DFT results

| compound | system | theory | remark | 0 K thermochemical threshold energy [eV] |
|---|---|---|---|---|
| I⁺ fragment ion production via e⁻ + IrI(CO) → Ir(CO) + I⁺ + 2e⁻ in the gas phase | - | CCSD(T)//ωB97X-D3(BJ) | not checked against measurements; includes a large, rough spin-orbit shift; a ground state's spin is unsure | 12.44 |
| gas-phase ion-pair formation e⁻ + RhCp(C4H6) → RhCp⁻ + 1,3-C4H6⁺ + e⁻ | ligand: butadiene | r2SCAN-D4//ωB97X-D3(BJ) | not checked against measurements | 11.36 |
| F-atom loss on electron ionization of gaseous SiF2I (products: SiFI⁺ + F + 2 e⁻) | - | PBE0-D3(BJ)//ωB97X-D3(BJ) | not checked against measurements | 13.98 |
| gas-phase dissociative ionization e⁻ + Ir(iPr-amd) → Ir⁺ + iPr-amd + 2 e⁻ | iPr-amd: N,N'-diisopropylacetamidinato | r2SCAN-D4//ωB97X-D3(BJ) | not checked against measurements; a ground state's spin is unsure | 12.04 |
| SnCl⁻ + OH channel of dissociative attachment to SnCl(OH) in the gas phase | - | CCSD(T)//ωB97X-D3(BJ) | not checked against measurements | 2.68 |
| gas-phase dissociative ionization e⁻ + SiH2(NHtBu) → SiH(NHtBu) + H⁺ + 2 e⁻ | - | B2GP-PLYP-D3(BJ)//ωB97X-D3(BJ) | not checked against measurements | 15.70 |
| the gas-phase dissociative ionization e⁻ + SnMe(OMe)2 → SnMe(OMe) + OCH3⁺ (rearranged) + 2 e⁻ | - | PBE0-D3(BJ)//ωB97X-D3(BJ) | not checked against measurements | 9.10 |
| gas-phase ion-pair formation e⁻ + ZrCl3(NMe2) → ZrCl2(NMe2)⁺ + Cl⁻ + e⁻ | - | ωB97M-V//ωB97X-D3(BJ) | not checked against measurements | 8.23 |